Simulation summary

## Al3GaP4 [Cm], (010) surface, 5.8 Å film
PBE+D3(BJ) results
electron affinity χ: 4.41 eV

## rhombohedral WS$_{2}$, isolated sheet, 2-layer stack
DFT-LDA results
remark: doubtful
electron affinity χ: 4.13 eV

## InSb$_{3}$Te$_{6}$, isolated sheet
HSEsol results
remark: doubtful
electron affinity χ: 4.58 eV

## InGaNSb [R3m], (11$\bar{2}$0) surface plane, 3.9 Å thick film
DFT (PBE) results
electron affinity χ: 3.34 eV

## Na3Cl2Br [I4/mmm], (110) surface, 5.7 Å film
PBE0@PBE results
electron affinity χ: 1.27 eV

## tetragonal HfO$_{2}$, (100) surface plane, 5.4 Å thick film
DFT-LDA results
electron affinity χ: 2.74 eV
lab value: HfO2 (phase not stated): electron affinity 2.5 eV

## gallium aluminum phosphide (Ga$_{4}$AlP$_{5}$) [Imm2], (100) surface plane, 7.8 Å thick film
DFT (PBEsol) results
electron affinity χ: 4.22 eV

## AlN, (110) film, about 11 Å thick
hybrid DFT (HSE06) results
electron affinity χ: 2.61 eV

## Ca$_{4}$CTeI$_{2}$ [C2/m], (010) surface plane, 10.4 Å thick film
DFT (PBE) results
electron affinity χ: 2.33 eV

## Li4SiGeO6 [Cm], (010) surface, 4.7 Å film
HSE06@PBE results
electron affinity χ: 1.47 eV

## rock-salt LaAs [Fm$\bar{3}$m], (001) surface plane, 6.2 Å thick film
DFT (PBE) results
electron affinity χ: 3.56 eV

## wolframite-type ScTaO$_{4}$, (010) surface plane, 11.3 Å thick film
DFT (r2SCAN) results
electron affinity χ: 2.77 eV